DFT results

Formula, Space group, System, Theory, Remark, Result
WMoAl10, "P312, no. 149", "Hg_Al defect (site 4 of 5), on 1 of 30 sublattice sites", r2SCAN, -, density of states within about 0.4 eV of the Fermi energy 0.185 states/eV per atom
RuRhGa2, "Fm-3m, no. 225", "Vac_Rh^0 defect, 32-site supercell", PBEsol, -, density of states within about 0.4 eV of the Fermi energy 0.373 states/eV per atom
PtGe2, Pnnm, "Ga substituting for Ge, under +1% of biaxial strain in the (100) plane, 6.25% Ga", PBE, -, density of states within about 0.4 eV of the Fermi energy 0.424 states/eV per atom
WMoGeSi3, "P4mm, no. 99", "Zn_Si defect (next to 4 Ge, 4 Mo, 1 Si and 1 W), +2% equibiaxial strain parallel to (001), Zn doping level 8.33%", PBE, -, density of states within about 0.4 eV of the Fermi energy 0.267 states/eV per atom
Pb2TiTaO6, "P4/mmm, no. 123", "Ti_i^0 defect, 30-site supercell", revPBE, -, density of states within about 0.4 eV of the Fermi energy 0.350 states/eV per atom
TaSiC2, P3m1, "Bi substituting for Si (site 3 of 3), 1 in 9", r2SCAN, -, density of states within about 0.4 eV of the Fermi energy 0.278 states/eV per atom
Si4GeC3, "P-43m, no. 215", "H_C defect, on 1 of 12 sublattice sites", SCAN, -, density of states within about 0.4 eV of the Fermi energy 0.061 states/eV per atom
Mo3Al3SiGe2, "C2, no. 5", -, LAK, -, density of states within about 0.4 eV of the Fermi energy 0.431 states/eV per atom
cobalt(II) telluride, "P63/mmc, no. 194", -, PBE, "doubtful: the average over energy may be far from the value at the Fermi level itself, and can even change the other way", density of states within about 0.4 eV of the Fermi energy 0.856 states/eV per atom
HfMoS4, "P-6m2, no. 187", "Mo_Hf^0 defect, 24-site supercell", PBE+D3(BJ), -, density of states within about 0.4 eV of the Fermi energy 0.310 states/eV per atom
Mg2Cd, "Cmcm, no. 63", -, PBE, doubtful, density of states within about 0.4 eV of the Fermi energy 0.307 states/eV per atom
Ba2TiNbO6, "P4/mmm, no. 123", "Vac_Ba^0 defect, 30-site supercell", r2SCAN, "doubtful: the average over energy may be far from the value at the Fermi level itself, and can even change the other way", density of states within about 0.4 eV of the Fermi energy 0.140 states/eV per atom
vanadium(III) oxybromide, -, free-standing 2D crystal, r2SCAN, -, density of states within about 0.4 eV of the Fermi energy 0.314 states/eV per atom; DOS spin polarization near EF 100 %; largest local magnetic moment (spin contribution) 1.508 Bohr magnetons
LaAu2Si2, I4/mmm, "Li substituting for Au, 1 in 10", WC, -, density of states within about 0.4 eV of the Fermi energy 0.276 states/eV per atom
Ta2Ag3W3, R-3m, -, LDA, -, density of states within about 0.4 eV of the Fermi energy 1.034 states/eV per atom
Zr3C2, R-3c, "neutral Zr vacancy, 30-atom cell", PBEsol, -, density of states within about 0.4 eV of the Fermi energy 0.611 states/eV per atom
HfSeTe, -, "Nb_Hf defect in a sheet, 25% Nb doping", PBE, -, density of states within about 0.4 eV of the Fermi energy 0.360 states/eV per atom
Hf4C3N, "R-3m, no. 166", -, PBE, -, density of states within about 0.4 eV of the Fermi energy 0.146 states/eV per atom
Sn4S7Te, "P3m1, no. 156", -, r2SCAN+D3(BJ), -, density of states within about 0.4 eV of the Fermi energy 0.123 states/eV per atom
ThSiS, "I4/mmm, no. 139", "O_S defect, on 1 of 10 sublattice sites", PBEsol, doubtful, density of states within about 0.4 eV of the Fermi energy 0.221 states/eV per atom
TiTaAl4, "Amm2, no. 38", "Cd_Al defect (site 2 of 4), on 1 of 24 sublattice sites", PBE, -, density of states within about 0.4 eV of the Fermi energy 0.422 states/eV per atom
B2 iron rhodium, -, "Au_Rh defect, on 1 of 16 sublattice sites", PBEsol, -, density of states within about 0.4 eV of the Fermi energy 1.117 states/eV per atom; DOS spin polarization near EF -65.17 %; cell spin magnetic moment 65.37 Bohr magnetons; largest local magnetic moment (spin contribution) 3.116 Bohr magnetons
LaPt2Si2, "P4/nmm, no. 129", -, PBE, -, density of states within about 0.4 eV of the Fermi energy 0.499 states/eV per atom
CuGaGe2O6, "R3, no. 146", "In_Ge defect (site 1 of 2), on 1 of 8 sublattice sites", r2SCAN+SOC, -, density of states within about 0.4 eV of the Fermi energy 0.170 states/eV per atom
Y5Si3, "P63/mcm, no. 193", "Bi_Si defect, 16.7% Bi doping", PBEsol, -, density of states within about 0.4 eV of the Fermi energy 0.689 states/eV per atom
Co3NiSi8, Pmmm, -, PBE, -, density of states within about 0.4 eV of the Fermi energy 0.269 states/eV per atom
TiTaRuCo, "P4mm, no. 99", "Ni_Co defect, 12.5% Ni doping", PBEsol, -, density of states within about 0.4 eV of the Fermi energy 0.858 states/eV per atom; DOS spin polarization near EF 5.19 %; cell spin magnetic moment 5.772 Bohr magnetons; largest local magnetic moment (spin contribution) 0.921 Bohr magnetons
BaTi2As2O, P4/mmm, "N substituting for O, 1 in 4", PBE, -, density of states within about 0.4 eV of the Fermi energy 0.595 states/eV per atom
TaWS3Se, P3m1, "Sb substituting for S (site 3 of 6), 16.7% Sb", rSCAN, -, density of states within about 0.4 eV of the Fermi energy 0.285 states/eV per atom
SnPt3SSe7, "Pm, no. 6", -, r2SCAN, -, density of states within about 0.4 eV of the Fermi energy 0.157 states/eV per atom
Ta2NbC3, P-3m1, "N substituting for C (next to 3 Nb and 3 Ta), 1 in 12", WC, "doubtful: the k-mesh, or the interpolation on it, may be too coarse", density of states within about 0.4 eV of the Fermi energy 0.308 states/eV per atom
Ta2WPtSi2Ge2, "Pm, no. 6", -, AM05, -, density of states within about 0.4 eV of the Fermi energy 0.609 states/eV per atom